Computed values

According to r2SCAN+rVV10, orthorhombic AuCs2H2 (space group Cmce) has a bulk modulus B0 of 6 GPa.

At the r2SCAN meta-GGA level, rhombohedral Sn5Zn2Te8 (space group R-3m) shows a bulk modulus B0 of 31 GPa.